Simulation summary

V3Mo3Ge2 (R32) by r2SCAN → ΔH_f -0.36 eV per atom
L12 Cu3Al (Pm-3m) by LDA → ΔH_f -0.20 eV per atom; vs experimental value: Cu3Al (phase not stated): formation enthalpy = -16.8 kcal/mol (298 K)
BaMgAu2Al2 (P-3m1) by MACE-MPA-0 (machine-learned potential) → ΔH_f -0.58 eV per atom
KVOBr3Cl (P1) by r2SCAN (remark: doubtful: it includes the strain energy of another functional's geometry) → ΔH_f -1.66 eV per atom
Cu2Al2Se3Te (C2) by LDA → ΔH_f -0.53 eV per atom
BeCuP (F-43m) by r2SCAN → ΔH_f -0.16 eV per atom
Ta3Pd (Pm-3n) by rev-vdW-DF2 → ΔH_f -0.15 eV per atom
ScPt2Al (P6_3/mmc) by PBEsol → ΔH_f -1.16 eV per atom